A C atom (bonded to 3 Si at 1.77 to 1.78 Å; 2.1 Å from the defect's centre; 5.1 Å into the 4H-SiC from the interface) at a Si vacancy (charge -3; spin moment 1 μB; 6.8 Å into the 4H-SiC from the interface) in a stack of SiO2/4H-SiC(11-20) stack was studied in r2SCAN ΔSCF on HSE06 geometries (remark: atoms' shifts narrowly missed their lab check; one small model of the interface; the mean of any spin-split line), where its core-level C 1s binding-energy shift (relative to the mean line inside the 4H-SiC without the defect) equals -3.09 eV. Within RPBE at r2SCAN's lattice, C on Al's site next to C on O's site in alpha-Al2O3 (R-3c) (charge 0, C1 symmetry, local vibrational mode: the 3rd highest of 3) (remark: its lab check passed, but had no case like this) is found to have a harmonic wavenumber of 955 cm-1. beryllium in place of an nickel atom in amorphous Ni60Nb40 (sample mean, one value per site) was studied in RPBE on r2SCAN geometries (remark: the same calculation in r2SCAN missed its lab check; a learned potential made the glass; some hops differ from the host atom's; only 2 sites gave a value; sites were chosen for an easy hop of the host's atom), where its activation energy of the vacancy hop relative to Ni's own (barrier difference less binding) equals 0.08 eV. Within ωB97M-V//r2SCAN+rVV10, the reaction Hf* + 4 F* + PEt3(g) → Hf vacancy + HfF4(PEt3)(g) at a top Hf atom (originally bonded to 6 F; already out on the surface, 6.3 Å from its lattice site) on fluorinated monoclinic HfO2(-111), with 18.3 F per nm² (in a rebuilt form of the surface, 1.31 nm² cell) (remark: not checked against measurements; the surface has many rebuilt forms, and lower ones may exist; the surface is metastable, as it has a lower form) is found to have an overall reaction energy per atom removed of 1.58 eV. Within r2SCAN on HSE06 geometries, a Ti-on-Ga substitution (Ti_Ga) in zinc-blende GaP (charge -1, spin 1, about Td symmetry, nucleus: Ga with 4 P at 2.35 to 2.36 Å, 7.72 Å from the atom with the most spin, mean of 12 alike) (remark: the isotropic part lacks core polarization; in a test radical the isotropic part was over 25% off the all-electron value) is found to have an isotropic ⁶⁹Ga hyperfine coupling a of 2.85 MHz and an axial ⁶⁹Ga hyperfine coupling b (A∥ = a + 2b) of 0.10 MHz. Ge on N's site in V2N (P-31m) (the lowest of the inequivalent sites, rich limits set by the pure elements or spontaneous vacancies, ignoring other compounds) was studied in PBEsol on r2SCAN geometries (remark: not checked against measurements), where its solution energy (V-rich, Ge from bulk Ge) equals 3.23 eV and its solution energy (N-rich, Ge from bulk Ge) equals 6.60 eV. Within GGA-PBEsol, a 5-atom Mn cluster on Ru(0001), with a quarter layer of O in hcp hollows (2×2) (unreacted with the surface) (remark: the same calculation in r2SCAN+rVV10 missed its lab check; a larger cell may hold a lower, longer shape; rests on an intact structure that is metastable against reacting with the surface) is found to have an energy of the heaped or upright form less the flat-lying form of 0.61 eV. Within RPBE//rev-vdW-DF2, the reaction SiCl* → Cl* + Si* on Si-terminated NiSi2(111) precovered with 15.6 Si per nm² (1.15 nm² surface supercell) (remark: the barrier may be too high, as the path starts above the reactants' lowest state) is found to have an energy of the transition state less that on the clean surface, both relative to the gas of 0.92 eV.